At the hybrid DFT (HSE06) level, Sb on Si's site near the interface of SiO2 on Si(001) (model 3) (1.2 Å into the amorphous SiO2 from interface 2, at a site bonded to 4 O, Fermi level at the VBM of Si, against rhombohedral Sb and Si) (remark: one site in one model; includes a wider rearrangement of the stack; not converged with the cell's size; not checked against measurements) shows a formation energy (charge +1) of 4.86 eV and a formation energy (charge 0) of 5.34 eV.

According to DFT (r2SCAN), interstitial H in amorphous In-Sn oxide (In:Sn = 1:1) (mean over sites, Fermi level at the conduction band minimum, against ½H2) (remark: a learned potential made the glass; not checked against measurements) has a formation energy (charge +1) of -1.42 eV and a formation energy (charge -1, counting only the hydride at -1) of 1.86 eV.

According to DFT (r2SCAN), interstitial oxygen in amorphous indium gallium oxide (In:Ga = 1:2) (site hosting a peroxo group at defect charge 0, each O bound to two Ga (1.91, 1.94 Å for one and 1.99, 2.03 Å for the other), Fermi level at the bottom of the conduction band, with respect to 1/2 O2) (remark: a learned potential made the glass; not checked against measurements, and a related check on crystals missed; a single hole may be bound too weakly; one site in one model; includes a lasting rearrangement of the glass) has a formation energy (charge -1) of 0.12 eV.

According to DFT (r2SCAN), an O vacancy near the interface of HfO2 on Ga-terminated GaAs(001) (1.1 Å into the amorphous HfO2 from interface 2, the lower cation-terminated (001) face of GaAs against HfO2, at a site bonded to 1 Ga + 2 Hf, Fermi level at the VBM of GaAs, against O2 molecules) (remark: one site in one model; includes a wider rearrangement of the stack; the defect moves or rebonds away from this site; not converged with the cell's size; a lower structure may be missing; not checked against measurements) has a formation energy (charge +2) of 1.75 eV.